Simulation summary

At the scalar-relativistic MP2 level, an isolated pair of neutral Ti and Nb atoms (lowest electronic state found, head-on collision, by centre-of-mass energy) (remark: not checked against measurements) shows a minimum interatomic separation R_min in a collision at 100 eV of 1.011 Å, a minimum interatomic separation R_min in a collision at 1000 eV of 0.576 Å and a minimum interatomic separation R_min in a collision at 3000 eV of 0.3964 Å.
At the scalar-relativistic LDA level, a free pair of neutral hydrogen and iron atoms (lowest electronic state found, head-on collision, by centre-of-mass energy) (remark: not checked against measurements) shows a minimum interatomic separation R_min in a collision at 1 eV of 1.009 Å, a minimum interatomic separation R_min in a collision at 3 eV of 0.937 Å, a minimum interatomic separation R_min in a collision at 10 eV of 0.790 Å, a minimum interatomic separation R_min in a collision at 30 eV of 0.612 Å, a minimum interatomic separation R_min in a collision at 100 eV of 0.4249 Å and a minimum interatomic separation R_min in a collision at 300 eV of 0.2816 Å.
According to scalar-relativistic Hartree-Fock, a free pair of neutral technetium and tungsten atoms (lowest electronic state found, head-on collision, by centre-of-mass energy) (remark: not checked against measurements) has a minimum interatomic separation R_min in a collision at 300 eV of 0.942 Å, a minimum interatomic separation R_min in a collision at 1000 eV of 0.714 Å and a minimum interatomic separation R_min in a collision at 3000 eV of 0.526 Å.
At the scalar-relativistic CCSD(T) level, a free pair of neutral boron and lutetium atoms (lowest electronic state found, head-on collision, by centre-of-mass energy) (remark: not checked against measurements) shows a minimum interatomic separation R_min in a collision at 1000 eV of 0.4101 Å and a minimum interatomic separation R_min in a collision at 3000 eV of 0.2672 Å.
At the scalar-relativistic ωB97M-V level, a free pair of neutral argon and gallium atoms (lowest electronic state found, head-on collision, by centre-of-mass energy) (remark: not checked against measurements) shows a minimum interatomic separation R_min in a collision at 1 eV of 2.263 Å, a minimum interatomic separation R_min in a collision at 3 eV of 1.929 Å, a minimum interatomic separation R_min in a collision at 10 eV of 1.580 Å, a minimum interatomic separation R_min in a collision at 30 eV of 1.288 Å, a minimum interatomic separation R_min in a collision at 100 eV of 0.978 Å and a minimum interatomic separation R_min in a collision at 300 eV of 0.723 Å.
According to scalar-relativistic CCSD(T), a free pair of neutral argon and nickel atoms (lowest electronic state found, head-on collision, by centre-of-mass energy) (remark: not checked against measurements) has a minimum interatomic separation R_min in a collision at 1 eV of 2.022 Å, a minimum interatomic separation R_min in a collision at 10 eV of 1.405 Å, a minimum interatomic separation R_min in a collision at 30 eV of 1.168 Å, a minimum interatomic separation R_min in a collision at 100 eV of 0.900 Å, a minimum interatomic separation R_min in a collision at 300 eV of 0.693 Å and a minimum interatomic separation R_min in a collision at 1000 eV of 0.4946 Å.
According to scalar-relativistic ωB97M-V, an isolated pair of neutral O and Y atoms (lowest electronic state found, head-on collision, by centre-of-mass energy) (remark: not checked against measurements) has a minimum interatomic separation R_min in a collision at 1 eV of 1.321 Å, a minimum interatomic separation R_min in a collision at 3 eV of 1.283 Å, a minimum interatomic separation R_min in a collision at 10 eV of 1.188 Å, a minimum interatomic separation R_min in a collision at 30 eV of 1.040 Å, a minimum interatomic separation R_min in a collision at 100 eV of 0.840 Å and a minimum interatomic separation R_min in a collision at 300 eV of 0.644 Å.
According to scalar-relativistic MP2, a free pair of neutral technetium and lanthanum atoms (lowest electronic state found, head-on collision, by centre-of-mass energy) (remark: not checked against measurements; less sure, as one determinant describes the pair poorly) has a minimum interatomic separation R_min in a collision at 1000 eV of 0.714 Å.
At the scalar-relativistic CCSD(T) level, a free pair of neutral copper and rhodium atoms (lowest electronic state found, head-on collision, by centre-of-mass energy) (remark: not checked against measurements) shows a minimum interatomic separation R_min in a collision at 1 eV of 1.799 Å, a minimum interatomic separation R_min in a collision at 3 eV of 1.695 Å, a minimum interatomic separation R_min in a collision at 10 eV of 1.508 Å, a minimum interatomic separation R_min in a collision at 30 eV of 1.296 Å, a minimum interatomic separation R_min in a collision at 100 eV of 1.048 Å and a minimum interatomic separation R_min in a collision at 300 eV of 0.822 Å.
At the scalar-relativistic r2SCAN level, a free pair of neutral calcium and antimony atoms (lowest electronic state found, head-on collision, by centre-of-mass energy) (remark: not checked against measurements) shows a minimum interatomic separation R_min in a collision at 1 eV of 2.167 Å, a minimum interatomic separation R_min in a collision at 3 eV of 2.006 Å, a minimum interatomic separation R_min in a collision at 10 eV of 1.741 Å, a minimum interatomic separation R_min in a collision at 30 eV of 1.456 Å, a minimum interatomic separation R_min in a collision at 100 eV of 1.141 Å and a minimum interatomic separation R_min in a collision at 300 eV of 0.855 Å.
At the scalar-relativistic PBE0 level, a free pair of neutral palladium and tellurium atoms (lowest electronic state found, head-on collision, by centre-of-mass energy) (remark: not checked against measurements) shows a minimum interatomic separation R_min in a collision at 1000 eV of 0.718 Å and a minimum interatomic separation R_min in a collision at 3000 eV of 0.519 Å.
At the scalar-relativistic PBE0 level, a free pair of neutral barium and lutetium atoms (lowest electronic state found, head-on collision, by centre-of-mass energy) (remark: not checked against measurements) shows a minimum interatomic separation R_min in a collision at 1 eV of 2.418 Å, a minimum interatomic separation R_min in a collision at 3 eV of 2.200 Å, a minimum interatomic separation R_min in a collision at 10 eV of 1.893 Å, a minimum interatomic separation R_min in a collision at 30 eV of 1.593 Å, a minimum interatomic separation R_min in a collision at 100 eV of 1.271 Å and a minimum interatomic separation R_min in a collision at 300 eV of 1.001 Å.